Calculated properties

Within M11, Ba2HfSTe2Se [Immm, #71] (-0.8% biaxial strain in the (010) plane) is found to have a calculated Eg of 5.37 eV.
Within PBEsol, Rh4Ir2In2BC [I4/mmm, #139] (on the lattice of Rh4Ni2In2BC) is found to have a calculated Eg of 0.00 eV.